Q: What does LDA+SOC give for a (001)-oriented β-tin(II) telluride surface (6.3 Å film)?
A: The E_vac − E_CBM is 3.69 eV.
Experiment gives SnTe (cubic, Fm-3m) an electron affinity of 4.5 eV (298 K).

Q: What does PBE give for the (11-20) surface of Sc2O3 in R-3 (5.4 Å film)?
A: The E_vac − E_CBM is 1.98 eV.